Computed values

At the ωB97M-V//PBE0-D3(BJ) in PySCF level, the gas-phase reaction HfCl3(NEt2) → HfCl3(NHEt) + C2H4 (remark: not checked against measurements) shows a reaction enthalpy at 298 K of 81.5 kJ/mol.
At the r2SCAN-D4//PBE0-D3(BJ) level, the gas-phase reaction AlH2(Me-amd) → AlH2(CH3NC(CH3)NCH2) + H (Me-amd: N,N'-dimethylacetamidinate) (remark: not checked against measurements) shows a reaction enthalpy at 298 K of 343.5 kJ/mol.
According to rev-vdW-DF2//PBE0-D3(BJ), the gas-phase reaction Al(CH3CH(CH2)CH3)2(acac) → Al(CH3CH(CH2)CH3)(acac) + CH3CH(CH2)CH3 (acac: acetylacetonate) (remark: not checked against measurements) has a reaction enthalpy at 298 K of 299.0 kJ/mol.
According to r2SCAN-D4//PBE0-D3(BJ), the gas-phase reaction AsCl3 + NH3 → AsCl2(NH2) + HCl (remark: not checked against measurements) has a reaction enthalpy at 298 K of 37.1 kJ/mol.
According to r2SCAN-D4//PBE0-D3(BJ), the gas-phase reaction Hf(N(CH3)2)4 → Hf(N(CH3)2)3 + N(CH3)2 (remark: not checked against measurements) has a reaction enthalpy at 298 K of 362.4 kJ/mol.
According to rev-vdW-DF2//PBE0-D3(BJ), the gas-phase reaction AlH2(dmap) → AlH(dmap) + H (dmap: 1-dimethylamino-2-propoxide) (remark: not checked against measurements) has a reaction enthalpy at 298 K of 359.5 kJ/mol.
According to r2SCAN-D4//ωB97X-D3(BJ), the gas-phase reaction MoH2Cp2 + Si(OSiH3)3 → MoHCp2 + SiH(OSiH3)3 (second reactant: a molecular model of an E′ centre, which is a threefold Si with an unpaired electron; surface modeled: silica) (remark: not checked against measurements) has a reaction enthalpy at 298 K of -108.6 kJ/mol.
At the ωB97M-V//ωB97X-D3(BJ) level, the gas-phase protolysis ZnCl2 + HN(CH3)2 → Zn(N(CH3)2)Cl + HCl shows a reaction enthalpy at 298 K of 114.0 kJ/mol, a Gibbs energy of reaction at 100 °C and 1 bar of 114.8 kJ/mol, a Gibbs energy of reaction at 200 °C and 1 bar of 115.2 kJ/mol, a Gibbs energy of reaction at 300 °C and 1 bar of 115.6 kJ/mol and a Gibbs energy of reaction at 400 °C and 1 bar of 115.9 kJ/mol.
According to ωB97M-V//PBE0-D3(BJ), the gas-phase reaction Pt(MeCp)HMe2 → Pt(MeCp)Me + CH4 (remark: not checked against measurements; a ground state's spin is unsure) has a reaction enthalpy at 298 K of 100.5 kJ/mol, a Gibbs energy of reaction at 298 K and 1 bar of 58 kJ/mol, a Gibbs energy of reaction at 500 K and 1 bar of 27 kJ/mol and a Gibbs energy of reaction at 700 K and 1 bar of -3 kJ/mol.
According to CCSD(T)//ωB97X-D3(BJ), SnCl₄ + SiHCl₃ → Sn(SiCl₃)Cl₃ + HCl (silylation, gas phase) (remark: not checked against measurements) has a reaction enthalpy at 298 K of 51.1 kJ/mol.
According to r2SCAN-D4//ωB97X-D3(BJ), the homogeneous gas reaction in which MoO₂Br₂ and BCl₃ swap ligands to yield MoO₂BrCl and BBrCl₂ (remark: not checked against measurements) has a reaction enthalpy at 298 K of 15.6 kJ/mol.
According to CCSD(T)//PBE0-D3(BJ), the gas-phase reaction Ba(OiPr)2 → Ba(OH)(OiPr) + propene (remark: not checked against measurements) has a reaction enthalpy at 298 K of 60.0 kJ/mol.
At the ωB97M(2)//PBE0-D3(BJ) level, the gas-phase reaction GaH2(tBu) → GaH3 + Me2C=CH2 (remark: not checked against measurements) shows a reaction enthalpy at 298 K of 83.8 kJ/mol.
According to rev-vdW-DF2//PBE0-D3(BJ), the gas-phase reaction Ni(dmap)2 → Ni(dmap)(CH3) + CH3N(CH3)CH2CHO (dmap: 1-dimethylamino-2-propoxide) (remark: not checked against measurements; a ground state's spin is unsure) has a reaction enthalpy at 298 K of 270.2 kJ/mol.
At the PBE0-D3(BJ)//ωB97X-D3(BJ) level, the gas-phase ligand exchange Rh(Me-amd)(CO)2 + AlH3 → RhH(CO)2 + AlH2(Me-amd) (Me-amd: N,N'-dimethylacetamidinate) (remark: not checked against measurements) shows a reaction enthalpy at 298 K of -66.9 kJ/mol.
According to ωB97M-V//PBE0-D3(BJ), the gas-phase reaction Al(N(CH3)2)2(Me-amd) → Al(CH3NCH2)(N(CH3)2)(Me-amd) + H (Me-amd: N,N'-dimethylacetamidinate) (remark: not checked against measurements) has a reaction enthalpy at 298 K of 367.4 kJ/mol.
According to r2SCAN-D4//PBE0-D3(BJ), the gas-phase reaction Sc(OEt)3 → ScH(OEt)2 + MeCHO (remark: not checked against measurements) has a reaction enthalpy at 298 K of 247.7 kJ/mol.
According to r2SCAN-D4//ωB97X-D3(BJ), the homogeneous gas reaction in which RhCl(PF₃) oxidatively adds CH₃CH₂I to afford Rh(C₂H₅)ClI(PF₃) (remark: the same calculation in ωB97M-V missed its lab check on transition metals' reaction enthalpies) has a reaction enthalpy at 298 K of -219.7 kJ/mol.
According to ωB97M-V//PBE0-D3(BJ), the gas-phase reaction AlH2Cl → AlH + HCl (remark: this method missed its lab check) has a reaction enthalpy at 298 K of 270.7 kJ/mol.
At the r2SCAN-D4//PBE0-D3(BJ) level, the gas-phase reaction Co(acac)2 + H2 → CoH(acac) + Hacac (acac: acetylacetonato) (remark: not checked against measurements) shows a reaction enthalpy at 298 K of 182.5 kJ/mol.
At the RPBE//PBE0-D3(BJ) level, the gas-phase reaction NbH3Cp2 → NbH3Cp + Cp (remark: not checked against measurements) shows a reaction enthalpy at 298 K of 385.2 kJ/mol.
At the r2SCAN-D4//PBE0-D3(BJ) level, the gas-phase reaction Hf(NEtMe)(OMe)3 → Hf(NHMe)(OMe)3 + C2H4 (remark: not checked against measurements) shows a reaction enthalpy at 298 K of 89.2 kJ/mol.
According to PBE0-D3(BJ), the gas-phase reaction SiMe3(tBu) → SiHMe3 + Me2C=CH2 (remark: not checked against measurements) has a reaction enthalpy at 298 K of 111.3 kJ/mol and a reaction entropy at 298 K and 1 bar of 177 J/(mol K).
At the PW6B95-D3(BJ)//ωB97X-D3(BJ) level, the gas-phase ligand exchange Ir(acac)(cod) + BH3 → IrH(cod) + BH2OC(CH3)(CHC(CH3)(O)) (acac: acetylacetonate, cod: 1,5-cyclooctadiene) (remark: not checked against measurements) shows a reaction enthalpy at 298 K of 8.5 kJ/mol.